Task: estimate the LAK on r²SCAN geometries result for heavily In-doped diamond (Fd-3m, doping concentration 5.5 × 10²¹ cm⁻³, 3.12% of C lattice sites) (non-SOC calculation, ordered array of neutral impurities, host at its undoped r2SCAN lattice constants) (remark: not checked against measurements; its carriers are neither clearly free nor bound; the valence band edge is ill-defined).
Answer: computed mean energy of the In p level in the gap (above the valence band edge) 0.56 eV, computed bottom of the In p level in the gap (above the valence band edge) 0.17 eV, computed top of the In p level in the gap (above the valence band edge) 0.96 eV, filling of the In p level in the gap 100 % and share on In of the In p level in the gap 28 %